Formula, Case, Method, Remark, Nuclear quadrupole coupling constant C_Q of ¹⁷O [MHz]
amorphous InGaZnO₄ with a low mass density of 4.75 g cm⁻³, "O atom (bonded to 1 In and 2 Zn at 1.92 to 2.05 Å), defect-free, melt-quenched sample 6", r2SCAN with semicore states, such values missed their lab check; a learned potential made the glass, 5.44